Simulation summary

1. NbSbO4 (No. 9): DFT-HSE06 theoretical Eg^dir 3.74 eV [experimental value: NbSbO4 (Pna21): band gap 3.12 eV (powder)]
2. KMo3Te9 (No. 8): r²SCAN+rVV10 formation energy from the elements -0.27 eV per atom